Calculated properties

crystal	theory	remark	result
crystalline ZrAlC2 on amorphous ZrO2 with 7 O/nm² between them	r2SCAN	a learned potential made the glass; this method failed its lab check	effective gate work function φm,eff 4.360 eV
Ti3Ca on an a-HfO2 substrate	r2SCAN	a learned potential made the glass; this method failed a lab check: effective work function on HfO₂	effective gate work function φm,eff 3.212 eV
crystalline Al3Hf on an a-ZrO2 substrate, with 2 interfacial O atoms per nm²	r2SCAN	a learned potential made the glass; this method failed its lab check	effective gate work function φm,eff 3.435 eV
Cd3Lu on an a-HfO2 substrate	r2SCAN	a learned potential made the glass; this method failed a lab check: effective work function on HfO₂	effective gate work function φm,eff 3.473 eV
crystalline Zr3TiN4 on an a-HfO2 substrate, with 2 interfacial O atoms per nm²	r2SCAN	a learned potential made the glass; this method failed its lab check	effective gate work function φm,eff 3.905 eV
crystalline Nb3YC4 on an a-Al2O3 substrate, with 2 interfacial O atoms per nm²	r2SCAN	a learned potential made the glass; this method failed its lab check	effective gate work function φm,eff 3.683 eV
crystalline NbTiC2 on an a-HfO2 substrate	r2SCAN	a learned potential made the glass; this method failed its lab check	effective gate work function φm,eff 4.171 eV
CdSb on an a-SiO2 substrate	r2SCAN	a learned potential made the glass	effective gate work function φm,eff 4.228 eV; separated-electrode WF 4.281 eV; unrelaxed work of separation 0.077 J m⁻²
crystalline Au3W on an a-Al2O3 substrate, with 2 interfacial O atoms per nm²	r2SCAN	a learned potential made the glass; this method failed its lab check	effective gate work function φm,eff 5.217 eV
Zr3Os on an a-ZrO2 substrate	r2SCAN	a learned potential made the glass; this method failed a lab check: effective work function on HfO₂	effective gate work function φm,eff 3.690 eV
crystalline AuTc on an a-ZrO2 substrate, with 7 interfacial O atoms per nm²	r2SCAN	a learned potential made the glass; this method failed its lab check	effective gate work function φm,eff 5.234 eV
crystalline Zr3Tc on an a-Al2O3 substrate, with 4.5 interfacial O atoms per nm²	r2SCAN	a learned potential made the glass; this method failed its lab check	effective gate work function φm,eff 3.475 eV
crystalline Pd3Zr on an a-HfSiO4 substrate, with 4.5 interfacial O atoms per nm²	r2SCAN	a learned potential made the glass; this method failed its lab check	effective gate work function φm,eff 4.915 eV
crystalline TiAlC2 on an a-ZrO2 substrate, with 4.5 interfacial O atoms per nm²	r2SCAN	a learned potential made the glass; this method failed its lab check	effective gate work function φm,eff 3.841 eV
Ta3Fe on an a-ZrO2 substrate	r2SCAN	a learned potential made the glass; this method failed a lab check: effective work function on HfO₂	effective gate work function φm,eff 3.899 eV
crystalline Mo3NbN4 on an a-HfO2 substrate, with 7 interfacial O atoms per nm²	r2SCAN	a learned potential made the glass; this method failed its lab check	effective gate work function φm,eff 5.455 eV
largely disordered IrMg on an a-HfO2 substrate	r2SCAN	a learned potential made the glass; this method failed its lab check	effective gate work function φm,eff 4.072 eV
crystalline Ta3Ir on an a-ZrO2 substrate, with 7 interfacial O atoms per nm²	r2SCAN	a learned potential made the glass; this method failed its lab check	effective gate work function φm,eff 4.096 eV
crystalline Ti3MoC4 on an a-ZrO2 substrate	r2SCAN	a learned potential made the glass; this method failed its lab check	effective gate work function φm,eff 4.433 eV
crystalline Ni3W on an a-ZrO2 substrate, with 2 interfacial O atoms per nm²	r2SCAN	a learned potential made the glass; this method failed its lab check	effective gate work function φm,eff 4.270 eV
Ca3Nb on an a-SiO2 substrate	r2SCAN	a learned potential made the glass	effective gate work function φm,eff 3.024 eV; separated-electrode WF 2.708 eV
Al3Zr on amorphous HfSiO4	r2SCAN	a learned potential made the glass; this method failed a lab check: effective work function on HfO₂	effective gate work function φm,eff 3.847 eV
Fe3Be on an a-SiO2 substrate	r2SCAN	a learned potential made the glass	effective gate work function φm,eff 4.132 eV; separated-electrode WF 4.207 eV
crystalline MoNbC2 on an a-ZrO2 substrate, with 2 interfacial O atoms per nm²	r2SCAN	a learned potential made the glass; this method failed its lab check	effective gate work function φm,eff 3.832 eV